Calculated properties

Calculations on NbZr4N4 [I4/m, no. 87] (lattice parameters set to Ti4NbN4 values) with MACE-MPA-0 (machine-learned potential) yield a c44 of 119.2 GPa, a Hill-averaged Poisson ratio of 0.346, a longitudinal sound speed in the polycrystalline material of 9.135 km s⁻¹, an aggregate shear-wave velocity V_S of 4.428 km s⁻¹ and an elastic Debye temperature θ_D of 670.1 K. Calculations on TiMnF6 [R-3, no. 148] with r2SCAN yield a c44 of 35.67 GPa, a maximum spin magnetic moment on a single atom of 4.392 μB, a Hill-averaged Poisson ratio of -0.009, a longitudinal sound speed in the polycrystalline material of 3.675 km s⁻¹, an aggregate shear-wave velocity V_S of 2.610 km s⁻¹ and an elastic Debye temperature θ_D of 351.1 K. With PET-OMat-S (machine-learned potential), we obtain for CdNiF6 [R-3, no. 148] a c44 of 29.71 GPa, a Hill-averaged Poisson ratio of 0.263, a longitudinal sound speed in the polycrystalline material of 3.285 km s⁻¹, an aggregate shear-wave velocity V_S of 1.862 km s⁻¹ and an elastic Debye temperature θ_D of 260.7 K. With PET-OMat-S (machine-learned potential), we obtain for ZnHgMg2Se4 [R3m, no. 160] a c44 of 14.42 GPa, a Hill-averaged Poisson ratio of 0.337, a longitudinal sound speed in the polycrystalline material of 3.754 km s⁻¹, an aggregate shear-wave velocity V_S of 1.862 km s⁻¹ and an elastic Debye temperature θ_D of 207.3 K. Calculations on Pb2CsF5 [I4/mmm, no. 139] with LDA yield a c44 of -1.06 GPa. Calculations on infinite-layer CuSrO2 with SevenNet-l3i5 (machine-learned potential) yield a c44 of 45.01 GPa, a Hill-averaged Poisson ratio of 0.267, a longitudinal sound speed in the polycrystalline material of 5.841 km s⁻¹, an aggregate shear-wave velocity V_S of 3.295 km s⁻¹ and an elastic Debye temperature θ_D of 457.7 K. Calculations on AlGaNi2Sr [I-4m2, no. 119] with MACE-MPA-0 (machine-learned potential) yield a c44 of 41.18 GPa, a Hill-averaged Poisson ratio of 0.301, a longitudinal sound speed in the polycrystalline material of 4.412 km s⁻¹, an aggregate shear-wave velocity V_S of 2.353 km s⁻¹ and an elastic Debye temperature θ_D of 297.5 K. Calculations on TeAsI [P3m1, no. 156] with PET-MAD-S 1.6+D3(BJ) (machine-learned potential) yield a c44 of 10.93 GPa and a Hill-averaged Poisson ratio of 0.240. With SevenNet-0 (machine-learned potential), we obtain for Ge2Mg2STe3 [P4/mmm, no. 123] a c44 of 20.85 GPa, a Hill-averaged Poisson ratio of 0.256, a longitudinal sound speed in the polycrystalline material of 4.267 km s⁻¹, an aggregate shear-wave velocity V_S of 2.443 km s⁻¹ and an elastic Debye temperature θ_D of 274.6 K. Calculations on ZrNbMnFe [F-43m] with SG4 yield a c44 of 52.24 GPa, a Hill-averaged Poisson ratio of 0.331, a longitudinal sound speed in the polycrystalline material of 6.024 km s⁻¹, an aggregate shear-wave velocity V_S of 3.029 km s⁻¹ and an elastic Debye temperature θ_D of 414.3 K. Calculations on SrAuP [P63/mmc] with PBEsol yield a c44 of 34.58 GPa, a Hill-averaged Poisson ratio of 0.252, a longitudinal sound speed in the polycrystalline material of 4.101 km s⁻¹, an aggregate shear-wave velocity V_S of 2.363 km s⁻¹ and an elastic Debye temperature θ_D of 276.7 K. With PBEsol, we obtain for Al2CdO4 [R3m, no. 160] (remark: doubtful: the cell is unstable against strain in DFT) a c44 of 49.40 GPa, a Hill-averaged Poisson ratio of 0.348, a longitudinal sound speed in the polycrystalline material of 7.122 km s⁻¹, an aggregate shear-wave velocity V_S of 3.442 km s⁻¹ and an elastic Debye temperature θ_D of 525.1 K.